Calculated properties

monoclinic HfO₂, Ru dopant on a Hf site (RuHf), net spin 2 μB at charge +2 and 3 μB at charge +1
functional: HISS
offset ΔQ of the potential energy curve minima for charge states +2 and +1: 4.27 amu^½ Å
largest atomic displacement between the +2 and +1 charge states: 0.45 Å